First-principles data

formula  space group  case  functional  remark  result
zircon-type hafnium silicate  -  point defect Co(Hf), charge 0, spin 5/2, about Cs symmetry, nucleus: Hf with 8 O at 2.08 to 2.28 Å, 3.84 Å from the atom with the most spin  r2SCAN on HSE06 geometries  -  net unpaired spin inside the atomic Voronoi polyhedron -0.008 electrons
alpha-Al2O3  R-3c  As on Al's site, net spin 0 μB at charge +2 and 1 μB at charge +1  DD-r2SCAN + one-dimensional multiphonon theory with HSE06 coupling  one charge is never the lowest (negative U); from an extrapolated curve; other routes probably dominate; such values missed their lab check badly, and real capture can be far faster  σn(T = 300 K) for direct multiphonon capture of an electron at a defect of charge +2 1.5e-18 cm²
amorphous Ga-Zn oxide (Ga:Zn = 1:2)  -  O atom (bonded to 2 Ga and 1 Zn at 1.83 to 2.03 Å) (the higher in coupling of 2 such), defect-free, quenched sample 6  LAK on r2SCAN geometries  such values missed their lab check; a learned potential made the glass  ¹⁷O quadrupole coupling C_Q (eQV_zz/h) 5.53 MHz
amorphous In-Ga-Zn oxide (In:Ga:Zn = 2:1:1)  -  In atom (bonded to 5 O; 3.07 Å from the defect) at an O vacancy holding one H (charge -1; as H on metal; the missing O was bonded to 1 In, 1 Ga and 1 Zn; nearest metals Ga at 1.5 Å, In at 1.8 Å, Zn at 2.1 Å, In at 3.6 Å and In at 3.6 Å)  r2SCAN  not checked against measurements; a learned potential made the glass; it may ionize in a larger cell; metals trap two of the electrons, and in HSE06 such forms are almost never as stable as charge +1; without the cell's charged background, about 0.2 eV higher per unit of positive charge; with the core hole its sign may differ  initial-state In 1s core-level binding energy shift relative to the In average in the defect-free film -0.37 eV; defect-induced initial-state shift in the In 1s binding energy of the same atom 0.00 eV
3C-silicon carbide  -  B(C)-H(i) pair, 3C polytype, charge +1, spin 1/2, about C2v symmetry, nucleus: C with 4 Si at 1.88 to 1.89 Å, 6.16 Å from the atom with the most spin, mean of 2 alike  r2SCAN on HSE06 geometries  probably depends on the cell's size; in a test radical the isotropic part was over 25% off the all-electron value  ¹³C Fermi contact term a 4.12 MHz; axial component b of the carbon-13 hyperfine tensor (A∥ = a + 2b) 2.55 MHz
Si-terminated bare CoSi2(111) surface (outermost trilayer Si-Co-Si)  -  C atom (bonded to 2 H, N and C; one of 4 alike) of intact adsorbed Zr(NEtMe)4, coverage 0.91 per nm²  RPBE ΔSCF on r2SCAN+rVV10 geometries  not checked against measurements  core-level C 1s binding-energy shift (relative to C bonded to 2 H, N and C in gaseous Zr(NEtMe)4, after adding the adsorbate-free surface's work function) 0.01 eV
CuAu-ordered GaAlAs2  P-4m2  Ce on Ga's site, an ordered alloy, in the growth that favours it most, with chemical potentials relative to the elements of -3.54 eV for Ce and -0.9 eV for Ga  r2SCAN with HSE06 band edges  the defect may not keep this charge in a larger cell; not checked against measurements  charge-state -1 formation energy (EF at the VB maximum) 5.02 eV
pristine Cu(111)  -  surface Cu atom (bonded to 9 Cu, and to W of the adsorbate; 0.2 Å below the adsorbate-free surface's top heavy atom) beside intact adsorbed WCl5, coverage 1.14 per nm²  r2SCAN ΔSCF on r2SCAN+rVV10 geometries  its lab check passed, but had no case like this; may be in another magnetic state  BE(Cu 2p3/2) relative to the Fermi edge with single-line experimental calibration 932.26 eV; Cu 2p3/2 core-level shift with respect to the substrate line -0.55 eV; initial-state Cu 2p3/2 chemical shift referenced to the substrate signal 0.39 eV; Cu 2p3/2 XPS shift due to final-state effects, measured from the substrate's own peak -0.94 eV